First-principles data

With HISS, we obtain for carbon at an interstitial site in monoclinic HfO2 (space group P2_1/c) (total magnetization (μB): 0 for q = +2, 1 for q = +1) (remark: the host also self-traps holes; such values missed their lab check) a spectral width of the emission at T = 0 K (h⁺ capture, initial q = +1) of 0.70 eV.